Computed values

PBEsol gives tetragonal Mg2Pd3Y in P4/mmm, #123 a DOS within ~0.4 eV of E_F of 0.424 states/eV per atom.
PBEsol predicts that monoclinic Al4Cu3Pt2 in P2/m, #10 has a DOS within ~0.4 eV of E_F of 0.353 states/eV per atom.
r²SCAN+SOC gives tetragonal ordered SrAg2In1.5Al0.5 in P-4m2, #115 a DOS within ~0.4 eV of E_F of 0.474 states/eV per atom.
SG4 predicts that monoclinic ordered PtTe0.375Se0.625 in Cm, #8 has a DOS within ~0.4 eV of E_F of 0.466 states/eV per atom.
optPBE-vdW predicts that a Ru atom occupying a Rh lattice site in rhombohedral Cu2Rh2Zn3 in R-3m, #166 (12.5% Ru-doped) has a DOS within ~0.4 eV of E_F of 0.536 states/eV per atom.
r2SCAN predicts that a Mn atom occupying a Co lattice site (next to 6 Al and 6 Co) in rhombohedral Al2Co2Ti in R3m, #160 (substitution level 1/14) has a DOS within ~0.4 eV of E_F of 0.805 states/eV per atom, a spin polarization near E_F of -23.87 %, a net spin magnetisation per cell of 15.61 μB and a maximum site-projected spin moment of 3.214 μB.
PBEsol predicts that A15 triniobium aluminide has a DOS within ~0.4 eV of E_F of 1.266 states/eV per atom.
LDA gives trigonal S4VW in P-3m1, #164 a DOS within ~0.4 eV of E_F of 0.353 states/eV per atom, a spin polarization near E_F of -9.37 % and a maximum site-projected spin moment of 0.530 μB.
HSE06 gives Ta5Sb4 in I4/m a DOS within ~0.4 eV of E_F of 0.320 states/eV per atom.
r2SCAN predicts that Ti on a lattice site in hcp cobalt in P6_3/mmc, #194 (4.17% Ti-doped) (remark: doubtful) has a DOS within ~0.4 eV of E_F of 0.848 states/eV per atom, a spin polarization near E_F of -67.52 %, a net spin magnetisation per cell of 38.24 μB and a maximum site-projected spin moment of 1.879 μB.
PBEsol predicts that Cu substituting for Ge in MnCo2Ge in Fm-3m (1 in 8) has a DOS within ~0.4 eV of E_F of 0.493 states/eV per atom, a spin polarization near E_F of 57.66 %, a net spin magnetisation per cell of 37.13 μB and a maximum site-projected spin moment of 2.892 μB.
PBEsol predicts that a neutral Co-on-Mn antisite in tetragonal Al3CoMn2 in P4/mmm, #123 (24-atom supercell) has a DOS within ~0.4 eV of E_F of 0.609 states/eV per atom, a spin polarization near E_F of -33.67 %, a net spin magnetisation per cell of 15.9 μB and a maximum site-projected spin moment of 2.396 μB.
PBEsol predicts that a Mo atom occupying a Ta lattice site (site 4 of 5) in trigonal C3NbTa5 in P3m1, #156 (substitution level 1/20) has a DOS within ~0.4 eV of E_F of 0.332 states/eV per atom.
r²SCAN+rVV10 gives a neutral Pt-on-Te antisite (site 1 of 2) in triclinic ordered PtSe1.2Te0.8 in P-1, #2 (30-atom supercell) a DOS within ~0.4 eV of E_F of 0.246 states/eV per atom.
optB86b-vdW gives a Te atom occupying a Se lattice site (site 4 of 7) in monoclinic SSe7TaW3 in Cm, #8 (14.3% Te-doped) a DOS within ~0.4 eV of E_F of 0.310 states/eV per atom.
PBEsol gives a neutral Si-on-C antisite (site 4 of 8) in monoclinic C8Si5W3 in Cm, #8 (32-atom supercell) a DOS within ~0.4 eV of E_F of 0.247 states/eV per atom.